Computed values

GGA-PBEsol gives Zr10AlGaSn6 (space group P-31m) an average volume per atom of 21 A^3/atom. r²SCAN gives a sheet of SnSb₂S₂Te₂ (with -0.5% equibiaxial strain applied in the sheet plane) (remark: doubtful) an electron affinity (EA) of 4.0 eV. GGA-PBEsol gives ordered Sc₀.₂₅Ga₀.₂₅Al₀.₅N (space group Pm) an average volume per atom of 12 A^3/atom. r²SCAN gives HfSi₃O₈ (space group Immm) a computed band gap of 4.3 eV. GGA-PBEsol gives ordered Hf₀.₅Zr₀.₅Si (space group Pmn2₁) an average volume per atom of 17 A^3/atom. LDA predicts that a Bi-on-S substitution in ordered WS₀.₅Se₁.₅ (space group P3m1) (1 in every 4 substituted) (remark: doubtful: it includes the strain energy of another functional's geometry) has a substitution energy E_sub of 3.0 eV. GGA-PBEsol gives Co₃Ni₅Ge₅Si₃ (space group Pm) (remark: doubtful: it includes the strain energy of another functional's geometry) a formation energy per atom of -0.4 eV atom⁻¹. GGA-PBEsol predicts that ScGa3N4 (space group Pm-3m) has a formation energy per atom of -0.6 eV atom⁻¹.